DFT results

When neutral v(P) (site 2 of 3) in Al5GaP3As3 (space group Pmm2, orthorhombic) (24-atom supercell, referenced to the pure elements) is calculated with r²SCAN (remark: doubtful: it includes the strain energy of another functional's geometry), the defect formation energy is 4.6 eV.
We ran HSE06 on a neutral Ru vacancy in La2Ru2GeSi (space group P4mm) (24-atom cell, from the pure elements) (remark: doubtful: it includes the strain energy of another functional's geometry) and found that its defect formation energy is 2.3 eV.
When neutral H(i) in Sn5Si2Ge7 (space group R3m, rhombohedral) (42-atom supercell, referenced to the pure elements) is calculated with GGA-PBEsol, the defect formation energy is 1.0 eV.
When neutral H(i) in Ca2AsH (space group Cmcm, orthorhombic) (32-atom supercell, referenced to the pure elements) is calculated with PET-OMat-S (machine-learned potential), the defect formation energy is 0.8 eV.
We ran GGA-PBEsol on neutral v(Si) (site 1 of 3) in Au5Ca4Si3 (space group Cm, monoclinic) (36-atom supercell, referenced to the pure elements) and found that its defect formation energy is 1.6 eV.
When neutral v(La) (site 2 of 2) in CuLa6Se5 (space group C2/m, monoclinic) (36-atom supercell, referenced to the pure elements) is calculated with SG4 (remark: doubtful: it includes the strain energy of another functional's geometry), the defect formation energy is 3.0 eV.
We ran r2SCAN+SOC on neutral Al(Y) in SnAl4Au3Y2 (space group P-4m2, tetragonal) (40-atom supercell, referenced to the pure elements) and found that its defect formation energy is 3.7 eV.
When a neutral Sr vacancy in SrZn3Sb3 (space group R-3) (28-atom cell, from the pure elements) is calculated with HSE06 (remark: doubtful: it includes the strain energy of another functional's geometry), the defect formation energy is 3.9 eV.
We ran r²SCAN on neutral v(Ag) (next to 6 Ag and 6 In) in In4Ag5 (space group P-1, triclinic) (36-atom supercell, In-rich conditions) and found that its defect formation energy is 0.3 eV.
When neutral Al(Zn) in Al3Zn2Y3 (space group Cmcm, orthorhombic) (48-atom supercell, referenced to the pure elements) is calculated with HSE06 (remark: doubtful: it includes the strain energy of another functional's geometry), the defect formation energy is -0.1 eV.
When neutral Ta(W) in W2Ta (space group I4/mmm, tetragonal) (27-atom supercell, W-rich conditions) is calculated with r²SCAN, the defect formation energy is 0.5 eV.
We ran SG4 on neutral Ba(i) in Cu3Pd2Ba (space group P6/mmm, hexagonal) (36-atom supercell, referenced to the pure elements) (remark: doubtful: it includes the strain energy of another functional's geometry) and found that its defect formation energy is 1.4 eV.
We ran HSE06 on neutral H(i) in Zn2CdO3 (space group Cc, monoclinic) (36-atom supercell, referenced to the pure elements) (remark: doubtful: it includes the strain energy of another functional's geometry) and found that its defect formation energy is 0.6 eV.
When a neutral Cl vacancy (1-fold site) in TaCl3Br (space group Immm) (30-atom cell, from the pure elements) is calculated with r2SCAN+D3(BJ)-ATM (remark: doubtful: it includes the strain energy of another functional's geometry), the defect formation energy is 3.0 eV.
We ran vdW-DF2 on neutral Ir(Zr) in PtIr3Zr2Si4 (space group P-4m2, tetragonal) (40-atom supercell, referenced to the pure elements) (remark: doubtful: it includes the strain energy of another functional's geometry) and found that its defect formation energy is 2.7 eV.
We ran r²SCAN on a neutral Te vacancy (next to 1 Cd and 3 Zn) in CdZn4Te5 (space group I-4) (30-atom cell, from the pure elements) and found that its defect formation energy is 3.1 eV.